Calculated properties

## TiNiAs (space group Pnma), (100) surface, 12.3 Å film
PBEsol results
specific surface energy: 2.06 J m⁻²